Simulation summary

Q: What does r²SCAN give for La$_{2}$TeS (R3m)?
A: The crystallographic density D$_{x}$ is 6.072 g/cm³, the average nearest-neighbor distance is 3.016 angstrom, the lattice parameter a is 4.284 angstrom, the c is 22.58 angstrom and the avg. 1NN shell distance (La site) is 3.059 angstrom.

Q: What does GGA-PBEsol give for Cu3InFe2S6 (C2) (remark: not the ground state)?
A: The crystallographic density D$_{x}$ is 4.629 g/cm³, the average nearest-neighbor distance is 2.250 angstrom, the lattice parameter a is 11.77 angstrom, the lattice constant b is 5.263 angstrom, the c is 7.441 angstrom and the β (conventional cell) is 108.4 °.

Task: estimate the r²SCAN result for Zr$_{6}$CuGa (Pm-3).
Answer: crystallographic density D$_{x}$ 6.945 g/cm³, average nearest-neighbor distance 2.790 angstrom, lattice parameter a 5.460 angstrom and average of the 12 shortest interatomic distances from the Cu site 3.046 angstrom

Q: What does HSE give for YFeB$_{2}$O$_{6}$ (R-3) (remark: not the ground state)?
A: The crystallographic density D$_{x}$ is 4.211 g/cm³, the average nearest-neighbor distance is 1.531 angstrom, the lattice parameter a is 4.788 angstrom, the c is 15.63 angstrom and the average of the 6 shortest interatomic distances from the Y site is 2.292 angstrom.

Task: estimate the r²SCAN result for Ta2Nb4MoW5 (I4/mmm).
Answer: crystallographic density D$_{x}$ 14.43 g/cm³, average nearest-neighbor distance 2.790 angstrom, lattice parameter a 4.558 angstrom, c 19.37 angstrom, average nearest-neighbor distance around Mo (CN = 8) 2.792 angstrom and average nearest-neighbor distance around W (CN = 8) 2.793 angstrom

Q: What does r²SCAN give for Zr$_{4}$NiCu (Cmmm)?
A: The crystallographic density D$_{x}$ is 7.139 g/cm³, the average nearest-neighbor distance is 2.820 angstrom, the lattice parameter a is 4.535 angstrom, the lattice constant b is 11.01 angstrom, the c is 4.537 angstrom and the average of the 12 shortest interatomic distances from the Ni site is 2.950 angstrom.

Task: estimate the GGA-PBEsol result for IrPt$_{3}$ (P4/mmm).
Answer: crystallographic density D$_{x}$ 21.82 g/cm³, average nearest-neighbor distance 2.725 angstrom, lattice parameter a 2.759 angstrom, c 7.772 angstrom and average of the 12 shortest interatomic distances from the Ir site 2.729 angstrom

Q: What does r²SCAN give for KAlO$_{3}$ (P4mm)?
A: The crystallographic density D$_{x}$ is 2.736 g/cm³, the average nearest-neighbor distance is 1.978 angstrom, the lattice parameter a is 3.429 angstrom, the c is 5.890 angstrom and the average of the 5 shortest interatomic distances from the Al site is 1.815 angstrom.

Q: What does r²SCAN give for InGa$_{4}$As$_{3}$NSb (Cm)?
A: The crystallographic density D$_{x}$ is 5.665 g/cm³, the average nearest-neighbor distance is 2.295 angstrom, the lattice parameter a is 13.06 angstrom, the lattice constant b is 3.997 angstrom, the c is 9.736 angstrom and the β (conventional cell) is 119.5 °.

Q: What does r²SCAN give for Ru$_{5}$Cu (P-6m2)?
A: The crystallographic density D$_{x}$ is 11.82 g/cm³, the average nearest-neighbor distance is 2.610 angstrom, the lattice parameter a is 2.691 angstrom, the c is 12.74 angstrom and the average of the 12 shortest interatomic distances from the Cu site is 2.670 angstrom.

Task: estimate the r²SCAN result for gallium(III) arsenide (GaAs) (P4$_{2}$/mnm).
Answer: crystallographic density D$_{x}$ 4.996 g/cm³, average nearest-neighbor distance 2.439 angstrom, lattice parameter a 6.925 angstrom, c 4.011 angstrom and average of the 4 shortest interatomic distances from the As site 2.460 angstrom
In experiments on GaAs (zincblende, F-43m), the density is 5.32 g/cm³ (300 K).

Q: What does r²SCAN give for SrLaAgS$_{3}$ (C2/m)?
A: The crystallographic density D$_{x}$ is 4.734 g/cm³, the average nearest-neighbor distance is 2.785 angstrom, the lattice parameter a is 18.03 angstrom, the lattice constant b is 4.103 angstrom, the c is 8.433 angstrom and the β (conventional cell) is 104.4 °.

Task: estimate the r²SCAN result for BaPdO$_{3}$ (Pm-3m).
Answer: crystallographic density D$_{x}$ 7.279 g/cm³, average nearest-neighbor distance 2.194 angstrom, lattice parameter a 4.053 angstrom and closest interatomic contact involving palladium 2.026 angstrom

Q: What does r²SCAN give for Ca$_{2}$C$_{3}$ (Pnnm)?
A: The crystallographic density D$_{x}$ is 2.266 g/cm³, the average nearest-neighbor distance is 1.791 angstrom, the lattice parameter a is 5.577 angstrom, the lattice constant b is 6.937 angstrom, the c is 4.402 angstrom and the average of the 5 shortest interatomic distances from the Ca site is 2.546 angstrom.

Q: What does r²SCAN give for FrCs$_{3}$Pt$_{2}$H$_{4}$ (Amm2)?
A: The crystallographic density D$_{x}$ is 6.307 g/cm³, the average nearest-neighbor distance is 2.263 angstrom, the lattice parameter a is 6.328 angstrom, the lattice constant b is 6.331 angstrom, the c is 13.35 angstrom and the average nearest-neighbor distance around Fr (CN = 5) is 3.178 angstrom.

Q: What does HSE give for Rb$_{2}$PbCd$_{2}$S$_{4}$ (C2/m)?
A: The crystallographic density D$_{x}$ is 4.658 g/cm³, the average nearest-neighbor distance is 2.772 angstrom, the lattice parameter a is 16.27 angstrom, the lattice constant b is 4.262 angstrom, the c is 7.968 angstrom and the β (conventional cell) is 109.3 °.